Simulation summary

| Compound | Symmetry | Functional | Remark | net spin moment [μB/atom] |
|---|---|---|---|---|
| TiVMoSe₅ | P-1 | r2SCAN+rVV10 | - | 0.00 |
| Sr₄SnO₅ | P2₁/c | DFT (r2SCAN) | - | 0.00 |
| Nb2SiO5 | P-1 | DFT (r2SCAN) | - | 0.00 |
| Hg3Cd2Te5 | P63mc | r2SCAN+rVV10 | - | 0.00 |
| Rb2SrBeH6 | Cmc21 | DFT (r2SCAN) | - | 0.00 |
| W3Mn2C | P4132 | DFT (r2SCAN) | - | 0.00 |
| ordered Cs₀.₅Rb₀.₅Cu₂F₆ | P2₁ | r2SCAN+rVV10 | - | 0.00 |
| RuV₂O₅ | C2/c | hybrid DFT (HSE06) | - | 0.25 |
| BaVSe₄ | P4/nbm | DFT (r2SCAN) | the magnetic order is undecided | 0.09 |
| GeBPO₅ | P2₁/c | r2SCAN+rVV10 | - | 0.00 |
| NiCuSi2 | P-42m | DFT (r2SCAN) | - | 0.00 |
| ordered Sr₀.₆Ca₀.₄O | Cmmm | DFT (r2SCAN) | - | 0.00 |
| In₂S₃ | Immm | r2SCAN+rVV10 | - | 0.00 |
| CaNiSnN₂ | P2₁/m | DFT (r2SCAN) | - | 0.00 |
| RbRh₂F₆ | Fd-3m | DFT (PBEsol) | - | 0.11 |
| Cu₂TiTe₂ | P-3m1 | HSE06+D3 | - | 0.00 |
| Ni₂Sb₂Se₅ | C2/m | r2SCAN+rVV10 | - | 0.00 |
| Ga₂Ge₇ | P-43m | DFT (r2SCAN) | - | 0.00 |
| TiGa₂Sn₂ | P4/mmm | DFT (r2SCAN) | - | 0.00 |
| Ca₂La₃V₃O₁₃ | P6₃/m | DFT (r2SCAN) | the magnetic order is undecided | 0.10 |
| InAlSnO₅ | Cc | r2SCAN+rVV10 | - | 0.00 |
| BaPbLa₂Ni₂Ru₂O₁₂ | R3 | DFT (r2SCAN) | - | 0.00 |
| LiYVO₄ | Cmcm | DFT (r2SCAN) | - | 0.00 |
| LaScHfO₅ | Fdd2 | DFT (r2SCAN) | - | 0.00 |